Computed values

formula & case & method & remark & ⟨d$_{NN}$⟩ around O [angstrom] & minimum nearest-neighbour distance of O [angstrom] & maximum nearest-neighbor (NN) distance d$_{max}$ of O [angstrom] & O off-center displacement [angstrom] & average bond length of the replaced host atom before doping [angstrom] & calculated band gap change due to dopant-induced lattice strain alone [eV] \\
\hline
bulk GaSb (F-43m) in which 1.56% of the antimony sites are occupied by oxygen (impurity density 2.7×10²⁰ cm⁻³) & periodic array of neutral dopants, at the undoped r2SCAN+rVV10 lattice, site symmetry 3m & r²SCAN & not checked against measurements; another form is close in energy, and other methods may prefer it & 2.362 & 2.010 & 3.420 & 0.54 & 2.643 & 0.051 \\